r²SCAN gives rock-salt YN [No. 225] (evaluated at temperature T = 300 K) a cutoff frequency for 50% of the phonon heat transport of 112 cm-1 and a cutoff frequency for 90% of the phonon heat transport of 295 cm-1.
r²SCAN gives BaBe₂(BO₃)₂ [No. 70] (evaluated at temperature T = 300 K) a phonon thermal conductivity in the a direction inside one 100 nm grain of 2.9 W/(m·K), a single-grain lattice thermal conductivity κ_l (b axis, 100 nm grain) of 2.4 W/(m·K) and an intragranular κ_lat along the c axis (grain size 100 nm) of 5.4 W/(m·K).
r²SCAN gives Tl₂Ti(IO₃)₆ [No. 148] an electron polaron coupling constant α of 6.27 and a mean longitudinal optical phonon energy of 42 meV.
r2SCAN+SOC predicts that hole carriers in Al₄GeO₈ [No. 12] (remark: The holes are so heavy that they may hop rather than move in bands, which the calculation assumes) has a Seebeck coefficient (1e+18 cm⁻³ doping, 900 K) of 804 μV/K, a Seebeck coefficient (1e+19 cm⁻³ doping, 900 K) of 606 μV/K, a Seebeck coefficient (1e+20 cm⁻³ doping, 900 K) of 407 μV/K and a Seebeck coefficient (1e+21 cm⁻³ doping, 900 K) of 210 μV/K.
r²SCAN gives ordered Mg₀.₂₅Cd₀.₂₅Zn₀.₅Te [No. 121] (remark: signs depend on the cell's orientation) a NLO coefficient d14 of 39.2 pm/V.
r²SCAN predicts that KCa(CO3)F [P-6m2] has a refractive index for light polarized perpendicular to the c axis of 1.564 and a refractive index for light polarized along the c axis of 1.448.
r²SCAN gives rock-salt ZrN [Fm-3m] an average phonon frequency of the Zr atoms of 186 cm-1 and an average phonon frequency of the N atoms of 469 cm-1.
HSE06+SOC predicts that holes in Ag3VSe3S [R3m] has a Seebeck coefficient (1e+18 cm⁻³ doping, 600 K) of 626 μV/K, a Seebeck coefficient (1e+19 cm⁻³ doping, 600 K) of 431 μV/K, a Seebeck coefficient (1e+20 cm⁻³ doping, 600 K) of 257 μV/K and a Seebeck coefficient (1e+21 cm⁻³ doping, 600 K) of 111 μV/K.